DFT results

Ti(CH3C(CH2)CH3)CpCl2 adsorbed on Al-terminated γ-TiAl(110) by r2SCAN+rVV10//rev-vdW-DF2 (remark: the same calculation in rev-vdW-DF2 missed its lab check; the slab's lower magnetic state isn't used) → formation energy relative to Ti(s), CH4(g), HCl(g) and H2(g) 5.25 eV